Computed values

compound  space group  method  lattice constant a [Å]  lattice constant c [Å]  density [g/cm³]  mean distance to the nearest neighbour [Å]
ordered ZrS1.5Se0.5  P3m1, trigonal  PBE+D3(BJ)  3.658  11.72  4.371  2.574